Formula; Space group; Case; Theory; Remark; Result
bare tetragonal SrTiO3(001), TiO2-ended, after 7.4 O per nm² were each replaced by 2 F; -; removal of one surface atom as TiF4(g), periodic surface cell, 1.21 nm² in area; HSE06//r2SCAN+rVV10; "not checked against measurements; a rebuilt layer, which a real surface needn't reach; an upper bound; the slab may be too thin"; ΔE_removal at the most favorable site found, with any ligands drawn from the surface 4.30 eV
α-quartz SiO2; P3221; B on Si's site next to Zr on Si's site, charge 0, spin 1/2, about C1 symmetry, nucleus: Si with 4 O at 1.60 to 1.61 Å, 4.3 Å from the atom with the most spin; PBEsol on HSE06 geometries; the isotropic part lacks core polarization; "²⁹Si isotropic hyperfine coupling constant -1.50 MHz; ²⁹Si anisotropic HFCC A_aniso (A∥ = A_iso + 2A_aniso) -0.25 MHz"
an O vacancy with added Se near the interface of amorphous Al2O3 on amorphous InGaZnO4; -; 0.2 Å into the amorphous InGaZnO4 from interface 1; TASK; "one site in one model; a metastable level in HSE06; the glass itself may hold the carrier; includes a wider rearrangement of the stack; its depth differs with its charge; the same calculation in HSE06 missed its lab check"; thermodynamic charge-state transition energy (+2/+1) measured from the valence band top of amorphous InGaZnO4 1.91 eV
In-Ga-Zn oxide (amorphous, 1:2:1 metal atomic ratio); -; "Ga atom (neighbours O at 1.75, 1.79 and 1.83 Å; nearest metal Zn at 2.59 Å; 2.38 Å from the defect) at an O vacancy (charge +2; the missing O was bonded to 2 In and 1 Ga; nearest metals Ga at 2.4 Å, In at 2.4 Å, In at 2.4 Å, Zn at 3.0 Å and In at 3.6 Å)"; r2SCAN ΔSCF; "not checked against measurements; a learned potential made the glass; without the cell's charged background, about 0.2 eV higher per unit of positive charge"; XPS chemical shift ΔEb of the Ga 2p level relative to its mean in the defect-free film 1.12 eV
otherwise clean InAs(110); -; reaction Ga(CH3)2* → GaCH3* + CH3(g) (desorption of a radical) at a surface As atom, 1.57 nm² cell; HSE06-D3(BJ)//r2SCAN+rVV10; "not checked against measurements; includes a rearrangement of the surface"; energy cost of desorption 3.06 eV
orthorhombic (Pca2_1) Hf0.5Zr0.5O2(001) ferroelectric capacitor with N-terminated TiN(111) electrodes at zero bias; -; 8 cation planes thick, ordered alloy, rock-salt TiN strained to fit the film, abrupt single-domain model, polarization counted from cubic fluorite, with 1 O added for each outermost cation at its top interface; RPBE on r2SCAN+rVV10 geometries; "not checked against measurements; an electrode reconstructed"; excess energy of the P↑ state over the P↓ state -0.72 J/m²
HfSiO4; I41/amd; Co on Hf's site, in its lowest form at each charge; r²SCAN; "the supercell may bias an open shell's anisotropy; not checked against measurements"; "biaxial strain coefficient of the formation energy ((001) plane, tensile strain positive) in charge state -1, Fermi energy at the valence-band maximum 137 meV/%; strain derivative of the defect formation energy for uniaxial stress along [100] (tensile strain positive), charge state -1, EF at the VBM, minimum over defect orientations 44 meV/%; strain coefficient of the formation energy (tension positive) for uniaxial loading along [100] with free lateral relaxation, most positive over orientations, charge -1, Fermi level at EV 86 meV/%"
F/a-HfO2 at 6.7 F atoms nm⁻²; -; "surface Hf atom (bonded to 6 O, and to O of the adsorbate; 4.0 Å below the adsorbate-free surface's top heavy atom) beside intact adsorbed acetylacetone (enol), adsorbed at an areal density of 0.84/nm²"; r2SCAN+rVV10; "one small patch, and a learned potential made the glass; the surface is metastable, as it has a lower form"; "min. Hf-O bond distance 2.00 angstrom; longest Hf–O bond 2.20 angstrom; r(Hf_surf–O_ads) 2.80 angstrom"